Calculated properties

Calculations on β-Li3PO4 (Pmn21) (+2.4% uniaxial strain along [001], other dimensions held) with MACE-MPA-0 (machine-learned potential) yield an energy relative to the unstrained cell of 2.373 meV/atom and a uniaxial stress, positive in tension of 3.037 GPa.

Calculations on Si6Ge5Sn (P3m1) (+2% uniaxial strain along [0001]) with PET-OMat-S (machine-learned potential) yield an energy relative to the unstrained cell of 3.707 meV/atom and a uniaxial stress, positive in tension of 2.574 GPa.